Calculated properties

crystal; symmetry; system; theory; result
cubic Pd3Ge; Fm-3m, no. 225; pressure: 15 GPa; WC; "electronic DOS in a window of about ±0.2 eV centered on the Fermi energy 0.444 states/eV per atom; avg. Fermi velocity vF 7.488 10⁵ m/s"
Hg2AsF; R3m; at 4 GPa; r²SCAN+rVV10; "electronic DOS in a window of about ±0.2 eV centered on the Fermi energy 0.179 states/eV per atom; avg. Fermi velocity vF 5.197 10⁵ m/s"
indium sesquitelluride; -; two-dimensional (2D) nanosheet; PBE+D2; electronic DOS in a window of about ±0.2 eV centered on the Fermi energy 0.387 states/eV per atom
monoclinic Hf2TaS5Se; Cm, no. 8; +3% (001) biaxial strain, out-of-plane dimension fixed; r²SCAN; electronic DOS in a window of about ±0.2 eV centered on the Fermi energy 0.314 states/eV per atom
Ti4Si3Ge; P2/m; -0.75% uniaxial strain along [100]; LDA; electronic DOS in a window of about ±0.2 eV centered on the Fermi energy 0.533 states/eV per atom
hexagonal MoReSe4; P-6m2, no. 187; pressure: 3 GPa; r²SCAN+rVV10; electronic DOS in a window of about ±0.2 eV centered on the Fermi energy 0.567 states/eV per atom
orthorhombic TiVO4; Cmmm, no. 65; +2.4% (100) biaxial strain, out-of-plane dimension fixed; GGA-PBEsol; "electronic DOS in a window of about ±0.2 eV centered on the Fermi energy 0.522 states/eV per atom; DOS spin polarization near EF 99.42 %; largest on-site spin moment 0.937 μB; ΔE vs. the undeformed cell 20.53 meV per atom; direction-averaged in-plane stress σip (positive for tension) 13.26 GPa"
tetragonal BaAl4; I4/mmm, no. 139; -; LDA (VWN); electronic DOS in a window of about ±0.2 eV centered on the Fermi energy 0.269 states/eV per atom
tetragonal CoSbO4; I-4m2, no. 119; +0.8% biaxial strain parallel to (100); GGA-PBE; "electronic DOS in a window of about ±0.2 eV centered on the Fermi energy 0.375 states/eV per atom; DOS spin polarization near EF -52.08 %; ΔE vs. the undeformed cell 1.376 meV per atom; direction-averaged in-plane stress σip (positive for tension) 2.524 GPa"
hexagonal MoSb; P63/mmc, no. 194; -; GGA-PBEsol; "electronic DOS in a window of about ±0.2 eV centered on the Fermi energy 0.678 states/eV per atom; avg. Fermi velocity vF 3.910 10⁵ m/s"
monoclinic TiNbMoSi6; P2, no. 3; +2.4% biaxial strain parallel to (001); GGA-PBEsol; "electronic DOS in a window of about ±0.2 eV centered on the Fermi energy 0.339 states/eV per atom; ΔE vs. the undeformed cell 21.23 meV per atom; direction-averaged in-plane stress σip (positive for tension) 10.00 GPa"
AuCu2; I4/mmm; +0.5% uniaxial strain along [110]; GGA-PBE; "electronic DOS in a window of about ±0.2 eV centered on the Fermi energy 0.303 states/eV per atom; avg. Fermi velocity vF 10.42 10⁵ m/s; ΔE vs. the undeformed cell 0.124 meV per atom; uniaxial normal stress (compression negative) 0.469 GPa"